We ran r2SCAN on HSE06 geometries on a nitrogen vacancy (VN) in beta-Si3N4 (charge -2, spin 1/2, on the N site with 3 Si at a mean 1.74 Å, about Cs symmetry, nucleus: N with 3 Si at 1.70 to 1.83 Å, 1.83 Å from the atom with the most spin) and found that its quadrupole coupling eQVzz/h of ¹⁴N is -2.39 MHz and its net spin on the atom (in its Voronoi cell) is 0.063 electrons.
We ran r2SCAN on an additional silver atom in the amorphous WN matrix (relaxed from the largest voids, site-averaged) (remark: a learned potential made the glass) and found that its Bader charge of Ag (at rest) is 0.33 e, its Bader volume of Ag (at rest) is 15.0 Å³, its magnetic moment of Ag (at rest) is 0.0 μB and its distance from Ag to its nearest atom (at rest) is 2.18 Å.
When the reaction Mo(NMe2)4 → Mo(NMe2)3* + NMe2* (Mo(NMe2)4 = tetrakis(dimethylamido)molybdenum) at a full inhibitor layer of (dimethylamino)trimethylsilane (bound by SiMe3(NMe2) → SiC5H14N* + ½ H2; 2.0 per nm²) on clean (110) facet of W (1.48 nm² surface unit cell) is calculated with rev-vdW-DF2//r2SCAN+rVV10 (remark: not checked against measurements; the inhibitors move aside, over an unknown barrier), the transition-state energy (relative to the separated reactants) is 1.95 eV, the activation barrier (from the adsorbed state) is 2.47 eV and the shift of the transition-state energy by the inhibitor (inhibited less uninhibited surface, each at its best site) is 6.18 eV.
When a single adatom of Mo on Ru(0001) with one quarter of its top-layer sites taken by Zn is calculated with transition-state theory on PBEsol (remark: not checked against measurements; the added element's arrangement is assumed), the rate per path of hopping in the easiest direction (25 °C) is 3.5e-16 s⁻¹, the rate per path of hopping in the easiest direction (100 °C) is 1.5e-10 s⁻¹, the rate per path of hopping in the easiest direction (250 °C) is 0.00038 s⁻¹ and the rate per path of hopping in the easiest direction (400 °C) is 1.4 s⁻¹.